[HSE06 + transition-state theory with r2SCAN prefactors] single H substituting for one O in amorphous Ga–Zn oxide of composition Ga:Zn = 2:1, averaged over sites (remark: a learned potential made the glass; not checked against measurements): log10 of the rate in Hz at 100 °C for the lowest-barrier hop that takes H off a metal and into a hydroxyl, charge +1 = -3.9, log10 of the rate in Hz at 250 °C for the lowest-barrier hop that takes H off a metal and into a hydroxyl, charge +1 = 0.9, log10 of the rate in Hz at 400 °C for the lowest-barrier hop that takes H off a metal and into a hydroxyl, charge +1 = 3.7
[HSE06 + transition-state theory with r2SCAN prefactors] an O vacancy in amorphous In-Zn oxide (In:Zn = 5:1), mean over sites (remark: a learned potential made the glass; not checked against measurements): lg(k/s⁻¹) of lowest-barrier vacancy hopping at 100 °C in charge state +2 = 5.4, lg(k/s⁻¹) of lowest-barrier vacancy hopping at 250 °C in charge state +2 = 7.5, lg(k/s⁻¹) of lowest-barrier vacancy hopping at 400 °C in charge state +2 = 8.7
[DD-PBE0 + transition-state theory with r2SCAN prefactors] an O vacancy in amorphous In-Ga-Zn oxide (In:Ga:Zn = 1:1:4), mean over sites (remark: a learned potential made the glass; not checked against measurements; in r2SCAN it would probably ionise first at most sites; a larger cell would probably lower r2SCAN's barrier at most sites): lg(k/s⁻¹) of lowest-barrier vacancy hopping at 100 °C in charge state 0 = -12.4, lg(k/s⁻¹) of lowest-barrier vacancy hopping at 250 °C in charge state 0 = -4.8, lg(k/s⁻¹) of lowest-barrier vacancy hopping at 400 °C in charge state 0 = -0.6
[HSE06 + transition-state theory with r2SCAN prefactors] two H trapped at one O vacancy in amorphous In–Ga–Zn–O with an In:Ga:Zn cation ratio of 1:1:2, averaged over sites (remark: a learned potential made the glass; not checked against measurements; in r2SCAN it would probably ionise first at some sites): common logarithm of the jump frequency in s⁻¹ for the lowest-barrier H migration step among metal cations, charge state 0, at 100 °C = 1.3, common logarithm of the jump frequency in s⁻¹ for the lowest-barrier H migration step among metal cations, charge state 0, at 250 °C = 4.7, common logarithm of the jump frequency in s⁻¹ for the lowest-barrier H migration step among metal cations, charge state 0, at 400 °C = 6.6
[HSE06 (relaxed in HSE06) + transition-state theory with r2SCAN prefactors] two H trapped at one O vacancy in amorphous In–Ga–Zn–O with an In:Ga:Zn cation ratio of 4:1:1, averaged over sites (remark: a learned potential made the glass; not checked against measurements; in r2SCAN it would probably ionise first at some sites; a larger cell would probably lower r2SCAN's barrier at most sites): log10(Γ/s⁻¹) of the minimum-barrier 2 H(metal) → H2 transition, q = 0, T = 100 °C = -4.0, log10(Γ/s⁻¹) of the minimum-barrier 2 H(metal) → H2 transition, q = 0, T = 250 °C = 1.1, log10(Γ/s⁻¹) of the minimum-barrier 2 H(metal) → H2 transition, q = 0, T = 400 °C = 3.9
[HSE06 (relaxed in HSE06) + transition-state theory with r2SCAN prefactors] two H trapped at one O vacancy in amorphous In–Ga–Zn–O with an In:Ga:Zn cation ratio of 3:1:1, averaged over sites (remark: a learned potential made the glass; not checked against measurements): log10 of the lowest-barrier hop rate per second, two H on metals → one H on metal + hydroxyl, charge 0, 100 °C = -3.2, log10 of the lowest-barrier hop rate per second, two H on metals → one H on metal + hydroxyl, charge 0, 250 °C = 1.5, log10 of the lowest-barrier hop rate per second, two H on metals → one H on metal + hydroxyl, charge 0, 400 °C = 4.2
[HISS + transition-state theory with r2SCAN prefactors] O vacancy occupied by two H in amorphous In-Zn oxide with In:Zn = 1:1, averaged over sites (remark: a learned potential made the glass; not checked against measurements): common logarithm of the jump frequency in s⁻¹ for the lowest-barrier H migration step among metal cations, charge state 0, at 100 °C = 3.9, common logarithm of the jump frequency in s⁻¹ for the lowest-barrier H migration step among metal cations, charge state 0, at 250 °C = 6.6, common logarithm of the jump frequency in s⁻¹ for the lowest-barrier H migration step among metal cations, charge state 0, at 400 °C = 8.1
[HISS + transition-state theory with r2SCAN prefactors] interstitial hydrogen in amorphous indium zinc oxide (In:Zn = 1:3), averaged over sites (remark: a learned potential made the glass; not checked against measurements): log10 of the proton hop rate (s⁻¹) to another O, lowest-barrier hop, charge state +1, 100 °C = 5.2, log10 of the proton hop rate (s⁻¹) to another O, lowest-barrier hop, charge state +1, 250 °C = 7.4, log10 of the proton hop rate (s⁻¹) to another O, lowest-barrier hop, charge state +1, 400 °C = 8.7
[HSE06 + transition-state theory with r2SCAN prefactors] an interstitial H2 molecule in amorphous In-Ga-Zn oxide (In:Ga:Zn = 3:2:1), mean over sites beside voids (remark: a learned potential made the glass; not checked against measurements): log10 of the rate per second for H2 converting to one H on a metal site and a hydroxyl, lowest-barrier path, charge 0, at 100 °C = 5.5, log10 of the rate per second for H2 converting to one H on a metal site and a hydroxyl, lowest-barrier path, charge 0, at 250 °C = 7.4, log10 of the rate per second for H2 converting to one H on a metal site and a hydroxyl, lowest-barrier path, charge 0, at 400 °C = 8.4
[HSE06 (relaxed in HSE06) + transition-state theory with r2SCAN prefactors] interstitial H2 molecule in a-InZnO with In:Zn = 1:5, sites beside voids, averaged (remark: a learned potential made the glass; not checked against measurements): log10 of the rate per second for H2 converting to one H on a metal site and a hydroxyl, lowest-barrier path, charge 0, at 100 °C = 6.4, log10 of the rate per second for H2 converting to one H on a metal site and a hydroxyl, lowest-barrier path, charge 0, at 250 °C = 8.0, log10 of the rate per second for H2 converting to one H on a metal site and a hydroxyl, lowest-barrier path, charge 0, at 400 °C = 8.8
[HSE06 + transition-state theory with r2SCAN prefactors] interstitial H2 molecule in a-GaZnO with Ga:Zn = 5:1, sites beside voids, averaged (remark: a learned potential made the glass; not checked against measurements): log10 rate of the lowest-barrier H2 diffusion hop, in s⁻¹, charge state 0, T = 100 °C = -0.3, log10 rate of the lowest-barrier H2 diffusion hop, in s⁻¹, charge state 0, T = 250 °C = 3.3, log10 rate of the lowest-barrier H2 diffusion hop, in s⁻¹, charge state 0, T = 400 °C = 5.3
[DD-PBE0 + transition-state theory with r2SCAN prefactors] an O vacancy in amorphous In-Ga oxide (In:Ga = 1:1), mean over sites (remark: a learned potential made the glass; not checked against measurements; in r2SCAN it would probably ionise first at most sites; a larger cell would probably lower r2SCAN's barrier at most sites): lg(k/s⁻¹) of lowest-barrier vacancy hopping at 100 °C in charge state 0 = -10.7, lg(k/s⁻¹) of lowest-barrier vacancy hopping at 250 °C in charge state 0 = -3.6, lg(k/s⁻¹) of lowest-barrier vacancy hopping at 400 °C in charge state 0 = 0.4
[HSE06 (relaxed in HSE06) + transition-state theory with r2SCAN prefactors] single H substituting for one O in amorphous Ga–Zn oxide of composition Ga:Zn = 1:2, averaged over sites (remark: a learned potential made the glass; not checked against measurements): common logarithm of the jump frequency in s⁻¹ for the lowest-barrier H migration step among metal cations, charge state +1, at 100 °C = -11.2, common logarithm of the jump frequency in s⁻¹ for the lowest-barrier H migration step among metal cations, charge state +1, at 250 °C = -4.1, common logarithm of the jump frequency in s⁻¹ for the lowest-barrier H migration step among metal cations, charge state +1, at 400 °C = -0.2
[HISS + transition-state theory with r2SCAN prefactors] H interstitial in 4:2:3 (In:Ga:Zn) amorphous In-Ga-Zn oxide, averaged over sites (remark: a learned potential made the glass; not checked against measurements; only 10 of 24 sites gave a value; a larger cell would probably lower r2SCAN's barrier at most sites): log10 of the rate in Hz at 100 °C for the lowest-barrier hop that takes H off a metal and into a hydroxyl, charge -1 = -4.2, log10 of the rate in Hz at 250 °C for the lowest-barrier hop that takes H off a metal and into a hydroxyl, charge -1 = 0.8, log10 of the rate in Hz at 400 °C for the lowest-barrier hop that takes H off a metal and into a hydroxyl, charge -1 = 3.6
[HISS + transition-state theory with r2SCAN prefactors] O vacancy holding two H in amorphous InGaZnO4 (cooled at 270 K/ps), averaged over sites (remark: a learned potential made the glass; not checked against measurements; a larger cell would probably lower r2SCAN's barrier at some sites): log10(Γ/s⁻¹) of the minimum-barrier 2 H(metal) → H2 transition, q = 0, T = 100 °C = -11.8, log10(Γ/s⁻¹) of the minimum-barrier 2 H(metal) → H2 transition, q = 0, T = 250 °C = -4.6, log10(Γ/s⁻¹) of the minimum-barrier 2 H(metal) → H2 transition, q = 0, T = 400 °C = -0.5
[HSE06 + transition-state theory with r2SCAN prefactors] interstitial H2 molecule in a-InGaO with In:Ga = 3:1, sites beside voids, averaged (remark: a learned potential made the glass; not checked against measurements): log10 of the rate per second for H2 converting to one H on a metal site and a hydroxyl, lowest-barrier path, charge 0, at 100 °C = 5.6, log10 of the rate per second for H2 converting to one H on a metal site and a hydroxyl, lowest-barrier path, charge 0, at 250 °C = 7.5, log10 of the rate per second for H2 converting to one H on a metal site and a hydroxyl, lowest-barrier path, charge 0, at 400 °C = 8.6
[r2SCAN + transition-state theory] interstitial H2 molecule in a-InGaO with In:Ga = 2:1, sites beside voids, averaged (remark: a learned potential made the glass; not checked against measurements): log10 rate of the lowest-barrier H2 diffusion hop, in s⁻¹, charge state 0, T = 100 °C = -5.1, log10 rate of the lowest-barrier H2 diffusion hop, in s⁻¹, charge state 0, T = 250 °C = -0.1, log10 rate of the lowest-barrier H2 diffusion hop, in s⁻¹, charge state 0, T = 400 °C = 2.7
[HSE06 (relaxed in HSE06) + transition-state theory with r2SCAN prefactors] H interstitial in 1:3:6 (In:Ga:Zn) amorphous In-Ga-Zn oxide, averaged over sites (remark: a learned potential made the glass; not checked against measurements): log10 of the proton hop rate (s⁻¹) to another O, lowest-barrier hop, charge state +1, 100 °C = 4.5, log10 of the proton hop rate (s⁻¹) to another O, lowest-barrier hop, charge state +1, 250 °C = 7.0, log10 of the proton hop rate (s⁻¹) to another O, lowest-barrier hop, charge state +1, 400 °C = 8.4
[HISS + transition-state theory with r2SCAN prefactors] an O vacancy in amorphous In-Ga-Zn oxide (In:Ga:Zn = 1:4:1), mean over sites (remark: a learned potential made the glass; not checked against measurements): lg(k/s⁻¹) of lowest-barrier vacancy hopping at 100 °C in charge state +2 = 2.4, lg(k/s⁻¹) of lowest-barrier vacancy hopping at 250 °C in charge state +2 = 5.5, lg(k/s⁻¹) of lowest-barrier vacancy hopping at 400 °C in charge state +2 = 7.3
[HSE06 (relaxed in HSE06) + transition-state theory with r2SCAN prefactors] two H trapped at one O vacancy in amorphous In–Ga–Zn–O with an In:Ga:Zn cation ratio of 2:1:1, averaged over sites (remark: a learned potential made the glass; not checked against measurements): log10 of the lowest-barrier hop rate per second, two H on metals → one H on metal + hydroxyl, charge 0, 100 °C = 1.0, log10 of the lowest-barrier hop rate per second, two H on metals → one H on metal + hydroxyl, charge 0, 250 °C = 4.5, log10 of the lowest-barrier hop rate per second, two H on metals → one H on metal + hydroxyl, charge 0, 400 °C = 6.4
[r2SCAN + transition-state theory] an O vacancy holding one H in amorphous In-Ga-Zn oxide (In:Ga:Zn = 1:2:1), mean over sites (remark: a learned potential made the glass; not checked against measurements; in r2SCAN it would probably ionise first at some sites): common logarithm of the jump frequency in s⁻¹ for the lowest-barrier H migration step among metal cations, charge state +1, at 100 °C = -7.8, common logarithm of the jump frequency in s⁻¹ for the lowest-barrier H migration step among metal cations, charge state +1, at 250 °C = -1.7, common logarithm of the jump frequency in s⁻¹ for the lowest-barrier H migration step among metal cations, charge state +1, at 400 °C = 1.7
[HSE06 (relaxed in HSE06) + transition-state theory with r2SCAN prefactors] (H2)_i in amorphous In–Ga–Zn–O (In:Ga:Zn = 2:2:1), sites beside voids, averaged (remark: a learned potential made the glass; not checked against measurements): log10 rate of the lowest-barrier H2 diffusion hop, in s⁻¹, charge state 0, T = 100 °C = 2.6, log10 rate of the lowest-barrier H2 diffusion hop, in s⁻¹, charge state 0, T = 250 °C = 5.5, log10 rate of the lowest-barrier H2 diffusion hop, in s⁻¹, charge state 0, T = 400 °C = 7.0
[HISS + transition-state theory with r2SCAN prefactors] an interstitial H2 molecule in amorphous In-Ga oxide (In:Ga = 1:5), mean over sites beside voids (remark: a learned potential made the glass; not checked against measurements): log10 of the rate per second for H2 converting to one H on a metal site and a hydroxyl, lowest-barrier path, charge 0, at 100 °C = -0.1, log10 of the rate per second for H2 converting to one H on a metal site and a hydroxyl, lowest-barrier path, charge 0, at 250 °C = 3.4, log10 of the rate per second for H2 converting to one H on a metal site and a hydroxyl, lowest-barrier path, charge 0, at 400 °C = 5.4
[HSE06 (relaxed in HSE06) + transition-state theory with r2SCAN prefactors] hydrogen interstitial (H_i) in amorphous Ga2O3, averaged over sites (remark: a learned potential made the glass; not checked against measurements): log10 of the rate in Hz at 100 °C for the lowest-barrier hop that takes H off a metal and into a hydroxyl, charge -1 = -3.9, log10 of the rate in Hz at 250 °C for the lowest-barrier hop that takes H off a metal and into a hydroxyl, charge -1 = 1.0, log10 of the rate in Hz at 400 °C for the lowest-barrier hop that takes H off a metal and into a hydroxyl, charge -1 = 3.8
[r2SCAN + transition-state theory] H interstitial in 1:3:2 (In:Ga:Zn) amorphous In-Ga-Zn oxide, averaged over sites (remark: a learned potential made the glass; not checked against measurements; in r2SCAN it would probably ionise first at some sites): common logarithm of the jump frequency in s⁻¹ for the lowest-barrier H migration step among metal cations, charge state -1, at 100 °C = 2.5, common logarithm of the jump frequency in s⁻¹ for the lowest-barrier H migration step among metal cations, charge state -1, at 250 °C = 5.4, common logarithm of the jump frequency in s⁻¹ for the lowest-barrier H migration step among metal cations, charge state -1, at 400 °C = 6.9
[HSE06 (relaxed in HSE06) + transition-state theory with r2SCAN prefactors] two H trapped at one O vacancy in amorphous In–Ga–Zn–O with an In:Ga:Zn cation ratio of 2:1:3, averaged over sites (remark: a learned potential made the glass; not checked against measurements; a larger cell would probably lower r2SCAN's barrier at some sites): log10 of the lowest-barrier hop rate per second, two H on metals → one H on metal + hydroxyl, charge 0, 100 °C = -0.7, log10 of the lowest-barrier hop rate per second, two H on metals → one H on metal + hydroxyl, charge 0, 250 °C = 3.2, log10 of the lowest-barrier hop rate per second, two H on metals → one H on metal + hydroxyl, charge 0, 400 °C = 5.4
[HISS + transition-state theory with r2SCAN prefactors] interstitial H in amorphous In-Ga oxide (In:Ga = 1:2), mean over sites (remark: a learned potential made the glass; not checked against measurements; in r2SCAN it would probably ionise first at some sites): common logarithm of the jump frequency in s⁻¹ for the lowest-barrier H migration step among metal cations, charge state -1, at 100 °C = -0.2, common logarithm of the jump frequency in s⁻¹ for the lowest-barrier H migration step among metal cations, charge state -1, at 250 °C = 3.6, common logarithm of the jump frequency in s⁻¹ for the lowest-barrier H migration step among metal cations, charge state -1, at 400 °C = 5.7
[DD-PBE0 + transition-state theory with r2SCAN prefactors] single H substituting for one O in amorphous Ga–Zn oxide of composition Ga:Zn = 1:1, averaged over sites (remark: a learned potential made the glass; not checked against measurements): common logarithm of the jump frequency in s⁻¹ for the lowest-barrier H migration step among metal cations, charge state +1, at 100 °C = -12.2, common logarithm of the jump frequency in s⁻¹ for the lowest-barrier H migration step among metal cations, charge state +1, at 250 °C = -4.9, common logarithm of the jump frequency in s⁻¹ for the lowest-barrier H migration step among metal cations, charge state +1, at 400 °C = -0.8
[HISS + transition-state theory with r2SCAN prefactors] one H atom captured in an O vacancy in a-InGaZnO_x (In:Ga:Zn = 5:1:3), averaged over sites (remark: a learned potential made the glass; not checked against measurements; in r2SCAN it would probably ionise first at some sites): log10 of the rate in Hz at 100 °C for the lowest-barrier hop that takes H off a metal and into a hydroxyl, charge +1 = -6.5, log10 of the rate in Hz at 250 °C for the lowest-barrier hop that takes H off a metal and into a hydroxyl, charge +1 = -0.9, log10 of the rate in Hz at 400 °C for the lowest-barrier hop that takes H off a metal and into a hydroxyl, charge +1 = 2.3
[r2SCAN + transition-state theory] O vacancy occupied by two H in amorphous Ga-Zn oxide with Ga:Zn = 1:5, averaged over sites (remark: a learned potential made the glass; not checked against measurements): common logarithm of the jump frequency in s⁻¹ for the lowest-barrier H migration step among metal cations, charge state 0, at 100 °C = 4.7, common logarithm of the jump frequency in s⁻¹ for the lowest-barrier H migration step among metal cations, charge state 0, at 250 °C = 7.1, common logarithm of the jump frequency in s⁻¹ for the lowest-barrier H migration step among metal cations, charge state 0, at 400 °C = 8.5
[HSE06 + transition-state theory with r2SCAN prefactors] (H2)_i in amorphous In–Ga–Zn–O (In:Ga:Zn = 5:1:6), sites beside voids, averaged (remark: a learned potential made the glass; not checked against measurements): log10 of the rate per second for H2 converting to one H on a metal site and a hydroxyl, lowest-barrier path, charge 0, at 100 °C = 7.5, log10 of the rate per second for H2 converting to one H on a metal site and a hydroxyl, lowest-barrier path, charge 0, at 250 °C = 8.8, log10 of the rate per second for H2 converting to one H on a metal site and a hydroxyl, lowest-barrier path, charge 0, at 400 °C = 9.5